Computed values

According to r2SCAN, the recoil ejection of Cl from the surface of Cl-terminated Si(111) (one Cl per surface Si atom) (kick 50° from the outward normal at a random open azimuth to the Cl atom, which has 1 Cl-Si bond to the surface and is outermost, 1.15 nm² cell at 0 K) has a pre-recoil Cl–Si bond distance between the kicked species and the surface of 2.06 Å and a net Bader charge of the kicked chlorine atom prior to recoil of -0.72 e.